Computed values

ordered Mg2Sn0.5Si0.5 (P4/mmm, #123)
functional: WC
D(E) averaged from about 0.4 eV below to about 0.4 eV above EF: 0.113 states/eV per atom

Li9P2N (R-3m, #166)
functional: LDA
calculated band gap: 0.94 eV

Cd2STe (R3m), (11-20) surface, 6.7 Å film
functional: PBE
γ_surf: 0.23 J/m2

ordered Ta0.75Nb0.25S2 (P-3m1, #164)
functional: r2SCAN+D3(BJ)
a-axis length: 6.731 Å
lattice constant c: 5.933 Å
D_calc: 6.363 g/cm³
average distance from each atom to its closest neighbor: 2.464 Å
avg. interlayer spacing: 5.933 Å

(11-20) SrGaAl surface (P-6m2, #187), film 8.7 angstroms in thickness
functional: PBEsol
γ_surf: 1.06 J/m2

zinc blende aluminum phosphide (F-43m, #216)
functional: PBEsol
a-axis length: 5.469 Å
D_calc: 2.353 g/cm³
average distance from each atom to its closest neighbor: 2.368 Å
average distance d_avg from Al to the 4 nearest atoms: 2.368 Å
expt.: a = 5.463 Å (zincblende, 300 K), density = 2.4 g/cm³ (cubic, 300 K)

(100) B3NP2 surface (Imm2, #44), film 4.5 angstroms in thickness
functional: vdW-DF-cx
work function: 5.66 eV

wurtzite cadmium sulphide (P63mc, #186), Cd-site Au, 1/18 substitution
functional: PBEsol
remark: doubtful: the moment doesn't fit the electron count, so bands are partly filled on this k-mesh
total spin moment ms of the cell: 0.750 Bohr magnetons
largest local magnetic moment (spin contribution): 0.190 Bohr magnetons

InGaPAs (Pm, #6), As-site Si (site 2 of 3), 1/6 substitution
functional: PBE+D3
calculated highest occupied to lowest unoccupied eigenvalue gap: 0.000 eV

MgPbO2 (P4mm)
functional: rev-vdW-DF2
calculated band gap: 1.62 eV

In5GaAl4As2Sb8 (C2, #5)
functional: PBEsol
ΔEf: -0.11 eV atom⁻¹

VMo2NbO8 (Pmmm, #47), Mo-site Bi (site 1 of 2), x_Bi = 25%
functional: AM05
remark: doubtful
total spin moment ms of the cell: 4.906 Bohr magnetons

sinoite (disilicon dinitride oxide), (110)-oriented surface, film 9.4 angstroms in thickness
functional: PBE
calculated band gap: 3.94 eV

Hf2SnS6 (C2/m)
functional: optB88-vdW
remark: without LO-TO splitting
highest Γ-point phonon frequency: 325 1/cm

rhombohedral chromium tribromide, sheet, 1 layer thick
functional: PBE
CBM depth below vacuum: 4.62 eV

phi-AgIn2 (I4/mcm)
functional: WC
D(E) averaged from about 0.2 eV below to about 0.2 eV above EF: 0.413 states/eV per atom

CaMgZn4As4 (P-1, #2)
functional: PBEsol
a-axis length: 4.085 Å
unit cell dimension b: 6.799 Å
lattice constant c: 7.040 Å

Y3ScIn4Al4N12 (P3m1, #156), neutral missing N atom (site 1 of 6), supercell size: 24 atoms
functional: PBEsol
mean radial displacement of the defect's first coordination shell (positive outward): 0.052 Å
maximum host-atom displacement: 0.112 Å

Cu3Pt (Pm-3m), Pd substituting for Cu, 1 in 24
functional: PBEsol
D(E) averaged from about 0.4 eV below to about 0.4 eV above EF: 0.447 states/eV per atom

(110) CsTlClI surface (P4mm, #99), film 10.6 angstroms in thickness
functional: LDA
CBM depth below vacuum: 2.47 eV

(110) rock salt sodium chloride surface, film 5.9 angstroms in thickness
functional: r2SCAN+D3(BJ)
remark: doubtful: it includes the strain energy of another functional's geometry
γ_surf: 0.51 J/m2
expt.: NaCl (Fm-3m): surface energy = 0.3 J/m² (single crystal)

(110) lanthanum trihydride surface (Fm-3m, #225), film 5.8 angstroms in thickness
functional: PBE
CBM depth below vacuum: 1.86 eV

WMo (Imma), (001) surface, 4.5 Å film
functional: PBE
average distance from each atom to its closest neighbor: 2.581 Å
distance between the top and bottom atomic planes of the slab: 2.127 Å
shortest interatomic distance: 2.581 Å

(11-20) ordered AlP0.2As0.8 surface (R3m, #160), film 4.0 angstroms in thickness
functional: PBE+D3
CBM depth below vacuum: 3.55 eV